Calculations on rhombohedral W2RuCo3 intermetallic in R-3m with PET-OMat-S (machine-learned potential) yield a V/N of 12.8 Å^3/atom.